formula & case & theory & Cl 3p component of the MO emptied upon vertical ionization [%] & hole-orbital RMS radius (vertical ionisation) [Å] \\
\hline
gaseous ZnCl2(NH3) & name: amminedichlorozinc & ωB97M-V//ωB97X-D3(BJ) & 91 & 1.8 \\